Calculated properties

PBE0-D3(BJ) gives gaseous Ag(mmp) (mmp: 1-methoxy-2-methyl-2-propoxo) a shortest Ag-O bond length (center to ligand) of 2.066 Å, a largest Ag-O separation between central Ag and a ligand O of 2.571 Å, a partial charge on the central Ag from IAO population analysis of 0.64 e and a QTAIM charge on the central Ag of 0.60 e. PBE0-D3(BJ) predicts that gaseous Ag(hfac)(NH3) (hfac: hexafluoroacetylacetonato) has a shortest Ag-O bond length (center to ligand) of 2.149 Å, a largest Ag-O separation between central Ag and a ligand O of 2.353 Å, a R(Ag-N), central atom-ligand of 2.179 Å, a partial charge on the central Ag from IAO population analysis of 0.66 e and a QTAIM charge on the central Ag of 0.63 e.